DFT results

r2SCAN gives AlZr4 [I4/m] a principal component of the electric field gradient at the zirconium site of 0.76 ×10²¹ V/m², a η of the EFG at Zr of 0.44, a Zr NQCC (absolute value) of 3.24 MHz, a highest ν_NQR(Zr) of 0.938 MHz and a principal component of the electric field gradient at the aluminum site of 0.00 ×10²¹ V/m². r2SCAN+rVV10 gives Au3Sb2F18 [P21/c] a principal component of the electric field gradient at the antimony site of 13.3 ×10²¹ V/m², a η of the EFG at Sb of 0.20, a Sb NQCC (absolute value) of 175 MHz and a highest ν_NQR(Sb) of 52.2 MHz. r2SCAN predicts that KCuO [I4/mmm] has a principal component of the electric field gradient at the potassium site of 2.80 ×10²¹ V/m², a η of the EFG at K of 0.87, a K NQCC (absolute value) of 4.09 MHz, a highest ν_NQR(K) of 2.29 MHz, a principal component of the electric field gradient at the copper site of -9.12 ×10²¹ V/m² and a η of the EFG at Cu of 0.09. r2SCAN+rVV10 predicts that MgLaSb2 [P4/nmm] has a principal component of the electric field gradient at the lanthanum site of -1.01 ×10²¹ V/m², a η of the EFG at La of 0.00, a La NQCC (absolute value) of 5.05 MHz, a highest ν_NQR(La) of 1.08 MHz, a principal component of the electric field gradient at the magnesium site of -0.19 ×10²¹ V/m² and a η of the EFG at Mg of 0.00. r2SCAN+U predicts that Ni3MnCr2P6O24 [R3] has a principal component of the electric field gradient at the manganese site of 1.25 ×10²¹ V/m², a η of the EFG at Mn of 0.00, a Mn NQCC (absolute value) of 9.96 MHz and a highest ν_NQR(Mn) of 2.99 MHz. r2SCAN gives PdRhTa [Cmcm] a principal component of the electric field gradient at the tantalum site of -4.45 ×10²¹ V/m², a η of the EFG at Ta of 0.49, a Ta NQCC (absolute value) of 341 MHz, a highest ν_NQR(Ta) of 71.3 MHz, a principal component of the electric field gradient at the rhodium site of 10.5 ×10²¹ V/m² and a η of the EFG at Rh of 0.13. r2SCAN gives Rb3AsO4 [Pnma] a principal component of the electric field gradient at the arsenic site of 1.04 ×10²¹ V/m², a η of the EFG at As of 0.87, an As NQCC (absolute value) of 7.79 MHz and a highest ν_NQR(As) of 4.36 MHz. r2SCAN+rVV10 predicts that C8H24AlGe2P [P-1] has a principal component of the electric field gradient at the aluminum site of -5.75 ×10²¹ V/m², a η of the EFG at Al of 0.71, an Al NQCC (absolute value) of 20.4 MHz, a highest ν_NQR(Al) of 5.66 MHz, a principal component of the electric field gradient at the phosphorus site of -5.84 ×10²¹ V/m² and a η of the EFG at P of 0.74.